DFT results

Formula	Space group	Theory	Remark	Result
Ni5CuLi2	I4/mmm	HSE06 hybrid DFT	doubtful	volume 11.7 Å^3/atom
Nb2W5	R-3m	HSE06 hybrid DFT	without LO-TO splitting	ω_max(Γ) 250 cm⁻¹